Calculated properties

When PdPtGe (I-4m2) is calculated with GGA-PBE, the atomic volume is 17.1 Å3/atom. When Zr2Ag (I4/mmm, no. 139) ((001) in-plane biaxial strain of -0.75%) is calculated with GGA-PBEsol, the lowest zone-center optical phonon frequency (negative if imaginary) is 119.0 1/cm, the 300 K lattice-scattering resistivity in the basal plane is 30.06 μΩ-cm, the phonon resistivity ρ_ph parallel to c at T = 300 K is 22.37 μΩ-cm, the EPC constant λ is 0.434 and the electron mean free path at 300 K is 5.894 nm. When Ba2NBr (R-3m, no. 166) is calculated with r²SCAN, the atomic volume is 29.3 Å3/atom. We ran GGA-PBEsol on RbScS2 (R-3m, no. 166) and found that its incompressibility is 52 GPa. We ran GGA-PBEsol on CuAu-ordered Ga2PAs (P-4m2, no. 115) and found that its calculated bandgap is 1.04 eV. Experiment gives GaP0.5As0.5 (alloy, F-43m) a band gap of 2.05 eV. We ran revPBE on Hf2TaWN2 (P4mm) and found that its average DOS within approximately ±0.2 eV of the Fermi level is 0.843 states/eV per atom. When Cu3Au-type NbIr3 is calculated with GGA-PBEsol, the elastic constant C44 is 270.4 GPa, the VRH Poisson's ratio is 0.236, the longitudinal sound velocity v_l (polycrystalline) is 5.837 km s⁻¹, the transverse acoustic velocity v_T in polycrystalline form is 3.432 km s⁻¹ and the elastic-constant Debye temperature T_D is 463.1 K. When Al4PSb3 (R3m, no. 160) (with the lattice vectors of Al4PAs3) is calculated with GGA-PBEsol, the average DOS within approximately ±0.2 eV of the Fermi level is 0.055 states/eV per atom.